DFT-r2SCAN predicts that LuF3 (space group Pmmn) has a cell volume per atom of 11.2 A^3/atom.
vdW-DF2 gives GaAl$_2$B$_5$N$_8$ (space group P3m1, no. 156) a cell volume per atom of 12.2 A^3/atom.